At the r2SCAN level, a Zn atom (bonded to 3 O; 3.82 Å from the defect) at interstitial H (charge -1; as H on metal; nearest metals Ga at 1.6 Å, In at 2.2 Å, Zn at 3.5 Å, Zn at 3.8 Å and In at 4.0 Å) in amorphous InGaZnO4 of low density (4.75 g/cm³) (remark: not checked against measurements; a learned potential made the glass; usually not the lowest form at this charge; without the cell's charged background, about 0.2 eV higher per unit of positive charge; with the core hole its sign may differ) shows an initial-state Zn 1s binding-energy shift (relative to its element's mean in the defect-free film) of 0.59 eV and an initial-state Zn 1s binding-energy shift (relative to the same atom without the defect) of 0.02 eV.
At the LDA level, the polar Pca2₁ phase of ZrO2 with 6.25 cat.% C (cell relaxed to zero stress, single Zr30C2O64 SQS, all units switched together via the tetragonal structure) (remark: not checked against measurements; the tetragonal structure is distorted) shows a switching barrier of 99.9 meV per formula unit, an energy of the reversed state relative to the start, with the dopants left in place of 0.4 meV per formula unit and a spontaneous polarization (half the charge switched along c) of 51.7 μC/cm².
According to ωB97M-V//ωB97X-D3(BJ), the gas-phase reaction Si(CH3)3(OCH3) + B(OH)(OSiH3)2 → Si(CH3)3(OB(OSiH3)2) + CH3OH (second reactant: a molecular model of boron's hydroxyl; surface modeled: silica) (remark: not checked against measurements) has a reaction enthalpy at 298 K of -10.1 kJ/mol, a Gibbs energy of reaction at 100 °C and 1 bar of -2.9 kJ/mol, a Gibbs energy of reaction at 200 °C and 1 bar of -0.5 kJ/mol, a Gibbs energy of reaction at 300 °C and 1 bar of 2.0 kJ/mol and a Gibbs energy of reaction at 400 °C and 1 bar of 4.6 kJ/mol.
At the a mean-field microkinetic model on rev-vdW-DF2 (worse than guessing on published processes) level, the Mo(CO)6/HCOOH thermal ALD process for Mo on Mo(110) (doses: 10 Pa for 2 s then 100 Pa for 10 s, with 5 s purges) (remark: this model missed its lab check; the model has no sink for the precursor's carbon, so any that stays limits growth; saturation is unsure, as dense layers rebuild the surface; unlimited, CVD-like growth from an endless supply of gas, with solid C favoured) shows a net Mo growth per cycle (200 °C) of 97 atoms/nm² and a net Mo growth per cycle (400 °C) of 120000 atoms/nm².
At the PBEsol on rescaled r2SCAN geometries level, a free-standing 0.75 nm thick (001) film of TiSi in Pnma (12 atomic layers, both faces Si/Ti-terminated and cut 1.13 Å above the next Si/Ti layer, 300 K, current along [010]) (remark: not checked against measurements) shows a ballistic conductance per width (Fermi level shifted by -0.2 eV) of 5.53 G₀/nm, a ballistic conductance per width (Fermi level shifted by -0.1 eV) of 4.75 G₀/nm, a ballistic conductance per width (Fermi level shifted by +0.1 eV) of 3.04 G₀/nm and a ballistic conductance per width (Fermi level shifted by +0.2 eV) of 3.17 G₀/nm.
At the LAK on r2SCAN geometries level, a Ga atom (bonded to 4 O; 3.60 Å from the defect) at an O vacancy holding two H (charge 0; as two H on metals; the missing O was bonded to 2 In, 1 Ga and 1 Zn; nearest metals In at 1.8 Å, Ga at 2.1 Å, Zn at 2.4 Å, In at 2.4 Å and In at 3.4 Å) in amorphous In-Ga-Zn-O (In:Ga:Zn = 2:3:1) (remark: such values missed their lab check; a learned potential made the glass) shows a quadrupole coupling C_Q of ⁷¹Ga of -8.2 MHz.
At the HSE06 on r2SCAN geometries level, diamond (Fd-3m) with B on 1.56% of the C sites (2.8×10²¹ cm⁻³) (periodic array of neutral dopants, at the undoped r2SCAN lattice, no spin-orbit coupling) (remark: not checked against measurements) shows a Fermi level below the valence band edge (undoped host with as many holes in jellium) of 0.555 eV.
At the HSE06 level, migration of the Ge interstitial in B1 MgO (path: the lowest for long-range travel within one plane, charge 0) (remark: not checked against measurements) shows a lowest principal value of the saddle's elastic dipole less the ground state's orientation average (positive if it expands the crystal) of -14.4 eV, a middle principal value of the saddle's elastic dipole less the ground state's orientation average (positive if it expands the crystal) of 3.1 eV and a highest principal value of the saddle's elastic dipole less the ground state's orientation average (positive if it expands the crystal) of 16.0 eV.